Computed values

compound & space group & functional & result \\
\hline
TaPt2Pd & Pmmn & WC & formation energy -0.71 eV per atom \\
HgCd3Se3Te & P3m1 & HISS & calculated smallest direct gap 0.763 eV \\
orthorhombic MoWRu2Co4 & Amm2 & PBEsol & volume 12.1 Å³ per atom \\
V3Ti2Se7Te3 & P3m1 & rev-vdW-DF2 & calculated band gap 0.00 eV \\